DFT results

Within HSE06, Ga substituting for Al in TiMo5Al2 [R-3m] (1 in 8) is found to have a density of states within about 0.4 eV of the Fermi level of 0.861 states/eV per atom.
Within HSE06, a neutral Ti vacancy in Ba3Ti2O6 [I4/mmm] (44-atom cell) is found to have a density of states within about 0.4 eV of the Fermi level of 0.144 states/eV per atom.